Computed values

* YScInN3 (space group C2), neutral In vacancy (site 2 of 2), 48-atom cell, from the pure elements: DFT (r2SCAN) formation energy E_f 5.29 eV
* hexagonal Mg2ZnBN3 (space group P63/mmc, no. 194): hybrid DFT (HSE06) heat of formation -0.74 eV/atom
* TaNb4Mo5 (space group P4/mmm), (110) surface, 9.0 Å film: BEEF-vdW (remark: doubtful) density of states within about 0.2 eV of the Fermi energy 0.931 states/eV per atom
* tetragonal Cu4MnSe4 (space group I-42m, no. 121): DFT (r2SCAN) density of states within about 0.2 eV of the Fermi energy 0.461 states/eV per atom, near-EF spin polarization 48.82 %, maximum local spin moment 3.876 Bohr magnetons
* La2Y2Ge2O (space group I4/mmm), Cl substituting for O, 1 in 5: DFT (r2SCAN) (remark: doubtful) substitution energy 4.76 eV
* orthorhombic InGa2As2Sb (100) surface (space group Imm2, no. 44), d_slab = 8.4 Å: MACE-MPA-0 (machine-learned potential) surface energy 0.41 J/m²
* tetragonal Y2SnS (space group I41/amd, no. 141): vdW-DF2 density of states within about 0.4 eV of the Fermi energy 0.282 states/eV per atom
* orthorhombic barium orthosilicate, iron-for-silicon substitution (FeSi), 1 in every 4 substituted: DFT (r2SCAN) net μ_spin per cell 4 Bohr magnetons, maximum local spin moment 2.903 Bohr magnetons
* hexagonal PdAuAg6 (space group P-6m2, no. 187): DFT (r2SCAN) density of states within about 0.4 eV of the Fermi energy 0.270 states/eV per atom
* trigonal Hf3Rh2NiGa3 (space group P31m, no. 157), neutral gallium-on-hafnium antisite (GaHf), 27-atom simulation cell: optB86b-vdW density of states within about 0.4 eV of the Fermi energy 0.505 states/eV per atom
* triclinic TiSn4S9Se (space group P1, no. 1), neutral tin-on-sulfur antisite (SnS) (site 9 of 9), 30-atom simulation cell: rVV10 average outward breathing displacement of the defect's nearest neighbours 0.229 Å, largest atomic shift in the host crystal 0.829 Å
* Sc2ZnGa, slab cut parallel to the (110) plane, around 9 angstroms thick, outermost gallium swapped out for aluminum: DFT (r2SCAN) work function Φ 3.75 eV
* Ga3Al2B3P8 (space group P222), neutral Al-on-B antisite (site 1 of 3), 32-atom cell: hybrid DFT (HSE06) calculated largest spacing between adjacent energy levels near the Fermi level 1.740 eV, calculated energy separation between the highest filled and lowest empty states 1.740 eV
* orthorhombic UMoC2 (space group Pnma, no. 62): HISS calculated Eg 0.00 eV
* chalcopyrite magnesium germanium phosphide, bismuth-for-magnesium substitution (BiMg), 1 in every 10 substituted: DD-RSH-CAM calculated largest spacing between adjacent energy levels near the Fermi level 0.575 eV, net μ_spin per cell 0.999 Bohr magnetons, maximum local spin moment 0.198 Bohr magnetons; vs lab value: undoped MgGeP2 (sphalerite, F-43m): band gap 2.0 eV
* orthorhombic W2NiB2 (space group Immm, no. 71), sulfur-for-boron substitution (SB), 1 in every 14 substituted: r²SCAN+SOC density of states within about 0.4 eV of the Fermi energy 0.312 states/eV per atom